First-principles data

- Cr2Ru3Rh3Zn4 in Pmmm, 1 + 1 superlattice: MACE-MPA-0 (machine-learned potential) ΔHf -0.11 eV per atom
- cubic BaBiN3 in #221: HISS mean atomic volume 15.9 Å³ per atom
- orthorhombic Co2CuMo4Ni in #25, (1,1) superlattice: r²SCAN+rVV10 density of states N(E) averaged over approximately EF ± 0.4 eV 0.773 states/eV per atom
- monoclinic AgCu2Pt in #10, (1,1) superlattice: GGA-PBEsol ΔHf 0.00 eV per atom
- tetragonal AuCuRh2Ta2 in #99, (1,1) superlattice: GGA-PBEsol mean atomic volume 15.2 Å³ per atom
- tetragonal AlCr4InMn6 in #123, (1,1) superlattice: M06-SX calculated band gap 0.00 eV
- trigonal AuNiPdSn2 in #156: PET-OMat-S (machine-learned potential) mean atomic volume 18.9 Å³ per atom
- trigonal Cd2KNaSb2 in #164: WC (remark: doubtful: it includes the strain energy of another functional's geometry) ΔHf -0.34 eV per atom
- orthorhombic BCMn4 in #57, (2,2) superlattice: GGA-PBEsol ΔHf -0.22 eV per atom
- monoclinic Fe2GeMn2Sc4Si3 in #6, (2,2) superlattice: BEEF-vdW net magnetic moment μ 0.63 Bohr magnetons per atom
- tetragonal Si4TaV in #123, (1,1) superlattice: rMS-RPBEl density of states N(E) averaged over approximately EF ± 0.4 eV 0.344 states/eV per atom
- orthorhombic Hf2NbSi2Ta in #28, (2,2) superlattice: HSE calculated band gap 0.00 eV
- rhombohedral Al3CoNi2Ru2 in #160: HISS net magnetic moment μ 0.47 Bohr magnetons per atom
- rhombohedral SSeTa in #160, (1,1) superlattice: SCAN density of states N(E) averaged over approximately EF ± 0.4 eV 0.476 states/eV per atom
- monoclinic C3Mg2 in #12: GGA-PBEsol ΔHf 0.20 eV per atom; vs experimental value: C3Mg2 (Pnnm): formation enthalpy = 79.5 kJ/mol, or 0.165 eV/atom (298 K)
- ZrPt2Ga in P63/mmc: mBEEF (remark: doubtful: it includes the strain energy of another functional's geometry) ΔHf -1.18 eV per atom